At the DFT (PBEsol) level, the neutral point defect V_As in B2PAs (Cm) (under +1.2% of biaxial strain in the (10-10) plane ({211} on the underlying cubic axes), 36-atom cell) shows a total spin moment per cell of 0.990 μB and a highest spin moment of any atom of 0.089 μB.
At the DFT (r2SCAN) level, the point defect S_Cl (site 3 of 3) in a sheet of VNICl3 (8.33% S) shows a total spin moment per cell of 1 μB and a highest spin moment of any atom of 0.421 μB.
At the DFT (LDA) level, Br substituting for S (site 2 of 3) in NaAlP2S6 (Fdd2) (1 in 24) shows a total spin moment per cell of 1 μB and a highest spin moment of any atom of 0.350 μB.
At the DFT (r2SCAN) level, the point defect S_Cl in Cs2CaCl2I2 (I4/mmm) (1 in 10) shows a total spin moment per cell of 1 μB and a highest spin moment of any atom of 0.684 μB.
At the DFT (r2SCAN) level, the point defect Na_Mg (site 1 of 2) in Mg3In2Ge3N8 (P-4) (1 in 6) shows a total spin moment per cell of 1 μB and a highest spin moment of any atom of 0.392 μB.
According to DFT (LDA), the point defect Hg_Ag in Cs3KAg2Sb2 (Pm) (1 in 8) (remark: doubtful) has a total spin moment per cell of 0.000 μB and a highest spin moment of any atom of 0.000 μB.
At the DFT (PBEsol) level, the neutral point defect F_i in cotunnite-type calcium fluoride (48-atom cell) shows a total spin moment per cell of 1 μB and a highest spin moment of any atom of 0.447 μB.
According to DFT (r2SCAN), the point defect Ce_La (site 2 of 2) in CaLa2ZrO6 (R3) (1 in 6) has a total spin moment per cell of 1 μB and a highest spin moment of any atom of 0.971 μB.
At the r2SCAN+rVV10 level, Si substituting for Mo in MoO3-II (P21/m) (1 in 8) shows a total spin moment per cell of 2 μB and a highest spin moment of any atom of 1.103 μB.
At the hybrid DFT (HSE06) level, the neutral point defect Cr_Li in a sheet of LiCrBr4 (36-atom cell) shows a total spin moment per cell of 23 μB and a highest spin moment of any atom of 3.541 μB.
At the vdW-DF-C09 level, Cl substituting for O (site 4 of 4) in LiInW2O8 (C2/c) (1 in 32) shows a total spin moment per cell of 1 μB and a highest spin moment of any atom of 0.518 μB.
At the r2SCAN+D3(BJ) level, the neutral point defect V_Cl (4-fold site) in RbBeCl3 (C2/m) (30-atom cell) shows a total spin moment per cell of 1 μB and a highest spin moment of any atom of 0.184 μB.
According to DFT (r2SCAN), Nb2Si25C27 (I-4m2) (middle pair) (remark: doubtful: the moment doesn't fit the electron count, so bands are partly filled on this k-mesh) has a total spin moment per cell of 0.666 μB and a highest spin moment of any atom of 0.159 μB.
At the PBEsol+SOC level, the point defect Rh_Hf in tetragonal strontium hafnate (1 in 6) shows a total spin moment per cell of 0.979 μB, a highest spin moment of any atom of 0.541 μB and a magnitude of the largest atomic orbital magnetic moment of 0.177 μB.
According to DFT (PBEsol), Mn substituting for Hg in Cu2HgSiS4 (Pmn21) (1 in 4) has a total spin moment per cell of 5 μB and a highest spin moment of any atom of 4.073 μB.
According to LDA+U, the point defect Cu_Sn in 1T-tin diselenide (P-3m1) (1 in 9) (remark: doubtful: it relaxed to a cell whose proportions differ from the given one's by over 8%) has a total spin moment per cell of 0.750 μB and a highest spin moment of any atom of 0.095 μB.
According to mBJ, Bi substituting for Si in Ca2GeSiN4 (I-4) (1 in 4) has a total spin moment per cell of 1 μB and a highest spin moment of any atom of 0.195 μB.
According to hybrid DFT (HSE06), the point defect Ta_Np in neptunium monotelluride (Fm-3m) (1 in 16) has a total spin moment per cell of 63.35 μB and a highest spin moment of any atom of 4.061 μB.
According to DFT (PBEsol), the neutral point defect V_Ni (site 1 of 2) in Fr2Ni3S4 (Fmmm) (36-atom cell) has a total spin moment per cell of 1.989 μB and a highest spin moment of any atom of 0.199 μB.
At the DFT (LDA) level, the neutral point defect V_Sb in a sheet of SbAsO3 (30-atom cell) shows a total spin moment per cell of 1 μB and a highest spin moment of any atom of 0.435 μB.
According to DFT (r2SCAN), the neutral point defect V_Mg in Li2MgSi (F-43m) (64-atom cell) (remark: doubtful: the moment doesn't fit the electron count, so bands are partly filled on this k-mesh) has a total spin moment per cell of 1.75 μB and a highest spin moment of any atom of 0.084 μB.
At the DFT (PBEsol) level, the point defect W_In in h-yttrium indium oxide (1 in 6) (remark: doubtful: the moment doesn't fit the electron count, so bands are partly filled on this k-mesh) shows a total spin moment per cell of 0.862 μB and a highest spin moment of any atom of 0.301 μB.
At the DFT (LDA) level, the point defect As_Se (next to 1 Cd and 3 Zn) in Cd3Zn2S2Se3 (Cm) (1 in 9) (remark: doubtful) shows a total spin moment per cell of 0.000 μB and a highest spin moment of any atom of 0.000 μB.
According to BEEF-vdW, a neutral Ni-on-Pt antisite in CaNiPt3O8 (R-3m) (26-atom cell) has a total spin moment per cell of 4 μB and a highest spin moment of any atom of 1.585 μB.